Calculations on an O atom (bonded to 2 In and 1 Ga at 1.82 to 2.14 Å) in low-density a-InGaZnO₄ (ρ = 5.24 g/cm³) (non-defective cell, melt-quench realization 3) with HSE06 on r2SCAN geometries (remark: such values missed their lab check; a learned potential made the glass) yield a ¹⁷O quadrupole coupling C_Q (eQV_zz/h) of 5.13 MHz.